According to DFT (r2SCAN), Pb solute atom in the Σ9 (221)/[1-10] symmetric tilt GB of face-centred cubic Cu (one segregated atom for every 0.77 nm² of boundary) (remark: this method missed its lab check) has a segregation energy from a substitutional site in bulk Cu (negative if bound) (most stable site) of -0.54 eV.